NbAl3 (I4/mmm): theory against experiment

Lattice constant a: calculated: r2SCAN meta-GGA 3.88 Å | lab: 5.43 Å (D0_22, face-centred tetragonal cell)
Lattice constant c: calculated: r2SCAN meta-GGA 16.67 Å | lab: 8.58 Å (TiAl3 type (D0_22), face-centred F4/mmm cell); 8.601 Å (tetragonal); 8.584 Å (tetragonal)